Simulation summary

According to DFT (r2SCAN), the (100) face of AgCu₂Al [#59] (thickness t = 6.4 Å) has a γ_surf of 1.30 J/m².
According to MACE-MPA-0 (machine-learned potential), the (101̄0) face of Sc₂TiB₆ [#191] (thickness t = 4.6 Å) has a γ_surf of 2.49 J/m².
At the hybrid DFT (HSE06) level, the (110) surface of Sr2PtH6 [Cmce] (5.1 Å film) shows a γ_surf of 0.57 J/m².
At the MS-B86bl level, the (0001) surface of Sc4Co2Au [R-3m] (7.1 Å film) (remark: doubtful: it includes the strain energy of another functional's geometry) shows a γ_surf of 1.16 J/m².
According to BEEF-vdW, the (110) face of TiAu₂Cu [#123] (thickness t = 6.3 Å) (remark: doubtful: it includes the strain energy of another functional's geometry) has a γ_surf of 1.20 J/m².
At the DFT (PBEsol) level, the (100) face of PuOCl [#129] (thickness t = 7.9 Å) shows a γ_surf of 0.71 J/m².
At the DFT (PBEsol) level, the (112̄0) face of FrNbF₆ [#148] (thickness t = 12.2 Å) shows a γ_surf of 0.07 J/m².
At the hybrid DFT (HSE06) level, the (001) face of Ba₂SnBi₂ [#71] (thickness t = 10.2 Å) (remark: doubtful: it includes the strain energy of another functional's geometry) shows a γ_surf of 0.66 J/m².
At the hybrid DFT (HSE06) level, the (112̄0) face of Ca₃STe₂ [#164] (thickness t = 8.6 Å) shows a γ_surf of 0.63 J/m².
According to DFT (r2SCAN), the (111) face of Rb₂NbCl₆ [#225] (thickness t = 11.5 Å) has a γ_surf of 0.09 J/m².
According to r2SCAN+rVV10, the (112̄0) face of Sr₂PdCuAs₂ [#187] (thickness t = 6.3 Å) has a γ_surf of 1.20 J/m².
According to MACE-MPA-0 (machine-learned potential), the (112̄0) face of Co₃PdNi₂ [#156] (thickness t = 6.3 Å) has a γ_surf of 2.13 J/m².
At the DFT (r2SCAN) level, the (010) face of InAl₂Sb₃ [#44] (thickness t = 20.0 Å) shows a γ_surf of 0.64 J/m².
At the DFT (PBEsol) level, the (110) face of Ti₄FeRh [#123] (thickness t = 4.2 Å) shows a γ_surf of 2.23 J/m².
At the PET-OMAD-S (machine-learned potential) level, the (101) face of MoCuAl₄ [#123] (thickness t = 10.1 Å) shows a γ_surf of 1.37 J/m².
At the BEEF-vdW level, the (110) face of Pt₅Pd₃ [#123] (thickness t = 9.8 Å) (remark: doubtful: it includes the strain energy of another functional's geometry) shows a γ_surf of 1.70 J/m².